Simulation summary

Task: estimate the r²SCAN + harmonic transition-state theory result for migration of the He interstitial in IrO₂ (space group P4₂/mnm) (maximum over directions, along [001], 1 bar of helium, treated as a dilute solid solution with no compound phases) (remark: not checked against measurements; rough, as the barrier is comparable to kT).
Answer: log10 permeability in atoms/(m·s) at 100 °C -13.9, log10 permeability in atoms/(m·s) at 400 °C -0.7 and log10 permeability in atoms/(m·s) at 800 °C 5.5

Q: What does PBEsol + harmonic transition-state theory on rescaled r²SCAN geometries and vibrations give for migration of the P interstitial in Ni₂Al₃ (space group P-3m1) (resting configuration: P substituting for Al, displaced Al atom pushed off its site, maximum-diffusivity direction within the (001) plane, P_PH₃ = P_H₂ = 1 bar, dilute solution assumed, no compound formed) (remark: not checked against measurements; one saddle of the network is mostly a move of host atoms, with an assumed prefactor)?
A: The log10 permeability in atoms/(m·s) at 100 °C is 5.1 and the log10 permeability in atoms/(m·s) at 400 °C is 13.2.

Q: What does r²SCAN+rVV10 + harmonic transition-state theory on rescaled r²SCAN geometries and vibrations give for migration of the Cl interstitial in Nb₄N₃ (space group I4/mmm) (chlorine substitutes for and ejects a lattice nitrogen atom during migration, along [001], where diffusion is fastest, exposed to HCl and H₂ at 1 bar each, hypothetical dilute solid solution with no compound formed) (remark: not checked against measurements; the small cell strains the saddle, raising its energy; a lower path may have been missed)?
A: The log10 permeability in atoms/(m·s) at 100 °C is -84.0, the log10 permeability in atoms/(m·s) at 400 °C is -38.8 and the log10 permeability in atoms/(m·s) at 800 °C is -17.8.

Task: estimate the r²SCAN + harmonic transition-state theory result for O migration by the interstitial mechanism in WC (space group P-6m2) (in the fastest direction, nearly isotropic, under 1 bar each of H2O and H2, as if the solution stayed dilute and no compound formed) (remark: not checked against measurements; a lower path may have been missed).
Answer: log10 permeability in atoms/(m·s) at 100 °C -77.0, log10 permeability in atoms/(m·s) at 400 °C -33.4 and log10 permeability in atoms/(m·s) at 800 °C -13.1